DFT-r2SCAN run on (001) ZrCr₂ surface [I4₁/amd, no. 141], terminated by 2 Cr, with Zr beneath finished: work function = 3.67 eV
r2SCAN with HSE06 band edges run on diamond cubic Si [Fd-3m, no. 227], magnesium interstitial (Mgᵢ), optimal growth conditions for forming the defect (remark: further charges may be stable) finished: formation energy with Fermi level in mid gap = 2.16 eV
r2SCAN+rVV10 run on (110) Ge₄TeSe₃ surface [Pmn2₁, no. 31], GeSe-terminated, with Ge beneath and, on the other side, Se-terminated, with Ge beneath finished: mean surface energy = 0.31 J/m², mean tensile surface stress averaged over directions = 0.2 N/m
r2SCAN with HSE06 band edges run on ErBi₂O₄Cl [P4/mmm, no. 123], magnesium at the erbium position (Mg_Er) (remark: 4f levels left out) finished: transition level above valence band (0/-1) = 0.54 eV, transition level below conduction band (0/-1) = 1.91 eV
r2SCAN+rVV10 run on BaGa2As2 [P21/c], (10-1) surface, ending in Ga over BaGaAs2, from the bulk band edges finished: electron affinity = 2.49 eV
r2SCAN with HSE06 band edges run on β-SrCN₂ [R-3m, no. 166], barium at the strontium position (Ba_Sr), optimal growth conditions for forming the defect finished: formation energy with Fermi level in mid gap = 0.29 eV
r2SCAN with HSE06 band edges run on Mg₂VN₃ [Cmc2₁, no. 36], sulfur at the nitrogen position (S_N), 8b position, fractional coordinates 0.15, 0.18, 0.58 (remark: further charges may be stable) finished: unpaired electrons (charge +1) = 0.00, unpaired electrons (charge 0) = 1
r2SCAN with HSE06 band edges run on C-type Dy₂O₃, aluminum at the dysprosium position (Al_Dy), 8a site at (0, 0, 0) (remark: further charges may be stable) finished: zero phonon line (electron capture at charge +1) = 4.43 eV, relaxation energy (electron capture at charge +1) = 1.32 eV, mean phonon energy (electron capture at charge +1) = 56 meV, lower bound on the Huang Rhys factor (electron capture at charge +1) = 23.7, classical barrier to nonradiative capture (electron capture at charge +1) = 1.82 eV, emission peak if radiative (electron capture at charge +1) = 3.10 eV
r2SCAN with HSE06 band edges run on β-Cs₂I₄O₁₁, oxygen vacancy defect (Vac_O), 4e site (0.4, 0.03, 0.61) (remark: further charges may be stable) finished: transition level above valence band (+2/0) = 1.90 eV, transition level below conduction band (+2/0) = 2.43 eV
r2SCAN+U+rVV10 run on CoTa2F12 [P-1] finished: exfoliation energy = 17.8 meV/Å², exfoliation energy = 28 meV/atom, layer ionisation energy = 8.56 eV
r2SCAN+rVV10 with HSE06 band edges run on zinc blende InP, silicon at the indium position (Si_In), optimal growth conditions for forming the defect (remark: further charges may be stable) finished: formation energy with Fermi level at valence band top (charge +1) = -0.56 eV, formation energy with Fermi level at valence band top (charge 0) = 0.85 eV
DFT-r2SCAN run on LaY4In5 [P4/mmm], (001) surface, ending in La over In finished: work function = 3.20 eV
DFT-r2SCAN run on (100) BaPtP surface [P2₁3, no. 198], P-terminated, with BaPt beneath finished: outer atoms move out from slab middle (P) = -0.05 Å
DFT-HSE06 run on C [Fd-3m], B on C's site next to B on C's site (remark: shallow levels aren't counted) finished: highest stable charge = 0 e, lowest stable charge = -2 e
DFT-HSE06 run on SnTe3O8 [Ia-3], interstitial O (remark: further charges may be stable) finished: transition level above valence band (+2/0) = 1.15 eV, transition level below conduction band (+2/0) = 3.50 eV, transition level above valence band (0/-2) = 2.47 eV, transition level below conduction band (0/-2) = 2.18 eV
r2SCAN with HSE06 band edges run on marcasite FeS₂, nitrogen at the sulfur position (N_S) finished: unpaired electrons (charge 0) = 1, unpaired electrons (charge -1) = 0.00